Computed values

With DFT (r2SCAN), we obtain for KNaMnO3 in Cmcm, No. 63 a net magnetization of 0.00 Bohr magnetons per atom.
Calculations on Ni2H in R-3m, No. 166 (+1% strain applied along the [0001] axis) with DFT (LDA) yield a net magnetization of 0.12 Bohr magnetons per atom.
With DFT (r2SCAN), we obtain for Fe2Co4InPb in R-3m, No. 166 a net magnetization of 1.40 Bohr magnetons per atom.
With DFT (LDA), we obtain for CrS2 in Fd-3m, No. 227 a net magnetization of 0.67 Bohr magnetons per atom.